Computed values

Calculations on the N-P pair (N_O–P_Ge) in α-quartz GeO2 (most stable geometry for each charge state) with r²SCAN (remark: not checked against measurements) yield a relaxation volume (charge 0) of -7.3 Å³, a slope of the formation energy with tensile biaxial strain in the (001) plane (charge 0) of 16 meV/%, a slope of the formation energy with tensile strain under uniaxial stress along [100] (charge 0, minimum over orientations) of -6 meV/% and a slope of the formation energy with tensile strain under uniaxial stress along [100] (charge 0, maximum over orientations) of 18 meV/%. Calculations on interstitial Cl in WC [P-6m2] (another low site, Cl takes a site of C and pushes that atom out, Cl next to 6 W and 9 C, host C displaced off the lattice sites, 0.05 Å from the nearest ideal C site) with r²SCAN (remark: rough, from a coarse k-mesh) yield a relaxation volume of 16.9 Å³. Calculations on a native In interstitial in zinc-blende InP (most stable geometry for each charge state) with DD-r2SCAN yield a relaxation volume (charge +3, Fermi level at the valence band top) of 33.3 Å³, a relaxation volume (charge +3, Fermi level at the conduction band bottom) of 75.4 Å³, a slope of the formation energy with tensile biaxial strain in the (001) plane (charge +3, Fermi level at the valence band top) of -134 meV/% and a slope of the formation energy with tensile strain under uniaxial stress along [110] (charge +3, Fermi level at the valence band top) of -67 meV/%. Calculations on the Be-Si pair (Be_Ga–Si_Ga) in wurtzite GaN (most stable geometry for each charge state) with r²SCAN (remark: not checked against measurements) yield a relaxation volume (charge 0) of -12.3 Å³, a slope of the formation energy with tensile biaxial strain in the (001) plane (charge 0) of 246 meV/%, a slope of the formation energy with tensile strain under uniaxial stress along [100] (charge 0, minimum over orientations) of 80 meV/% and a slope of the formation energy with tensile strain under uniaxial stress along [100] (charge 0, maximum over orientations) of 85 meV/%.